Simulation summary

DFT (r2SCAN) predicts that monoclinic BaSO3 (P2_1/m) has a lowest zone-centre optic mode frequency (negative when imaginary) of 77.44 cm-1, a mean phonon thermal conductivity κph at a temperature of 300 K of 2.640 W/(m·K) and an isotopically pure lattice thermal conductivity κ_pure at 300 K, averaged over x, y and z of 2.664 W/(m·K).

MACE-MPA-0 (machine-learned potential) gives TaAu5 (C2/m) (remark: doubtful: it relaxed to a cell whose proportions differ from the given one's by over 8%) a formation energy from the elements of 0.03 eV atom⁻¹.

DFT (LDA) predicts that rhombohedral Ba2IrCu (R3m) ((0001) in-plane biaxial strain of +1.5%) has a cell volume per atom of 32.7 Å3/atom.

optB88-vdW gives orthorhombic AgNCO (Cmcm) (under biaxial strain of +2% in the (100) plane, other dimensions fixed) a theoretical min. direct gap of 2.163 eV.